r2SCAN ΔSCF on r2SCAN+rVV10 geometries gives a C atom (bonded to 3 H and N; one of 2 alike) of intact adsorbed SiH3(NMe2) on bare amorphous InGaZnO4 substrate (surface coverage 0.86 nm⁻²) (remark: its lab check passed, but had no case like this; one small patch, and a learned potential made the glass; at best metastable, as a reacted form is lower) a C 1s core-electron binding energy (CEBE) from the adsorbate-free substrate's vacuum level on a scale anchored to one measured line of 291.16 eV.